Calculated properties

Calculations on FePtNi2 in #51 (+3% biaxial (100) strain at constant perpendicular cell length) with EAM (force field) yield a strain energy of 23.94 meV atom⁻¹ and an average in-plane stress (tensile positive) of 10.10 GPa.